Simulation summary

Within DFT-PBE, the (010) face of ordered W₀.₅Mo₀.₅Si₂ (Cmmm) (11.7 Å thick film) is found to have a mean density of states in a window of roughly ±0.2 eV centred on EF of 0.420 states/eV per atom.